Simulation summary

formula & space group & theory & electronic DOS at the Fermi energy [per eV per atom] \\
\hline
Pu$_{2}$Pt$_{2}$In & P4/mbm & r²SCAN & 1.02 \\
DyCuSi & P63/mmc & r²SCAN & 0.37 \\
Ag$_{6}$TeSe$_{2}$ & C2/c & r²SCAN & 0.016 \\
SrNi$_{3}$Zn$_{2}$ & P6/mmm & r²SCAN & 0.48 \\
Zr$_{3}$Fe$_{2}$Ir & P4/mmm & r²SCAN & 0.61 \\
ScMoB$_{3}$ & Cmcm & r²SCAN & 0.18 \\
La$_{3}$Mg$_{3}$Ir$_{2}$In & P-62m & r²SCAN & 0.67 \\
LaAg$_{3}$Au & I4mm & r²SCAN & 0.41 \\
VSbO$_{2}$ & C2/m & r2SCAN+U & 0.28 \\
Sr$_{2}$LaMn$_{2}$O$_{7}$ & I4mm & r2SCAN+U & 0.078 \\
Y$_{3}$Mg$_{3}$C & Fd-3m & r²SCAN & 0.84 \\
ScZr$_{2}$In & P4/mmm & r²SCAN & 0.89 \\
RhPtSn$_{2}$ & P-3m1 & r²SCAN & 0.38 \\
ScZr4Te8 & R-3m & r2SCAN+rVV10 & 0.47 \\
Y$_{4}$SbAs$_{2}$Te & P2/m & r2SCAN+rVV10 & 0.24 \\
V$_{2}$Ir$_{3}$Pt$_{3}$ & Pm & r²SCAN & 0.69 \\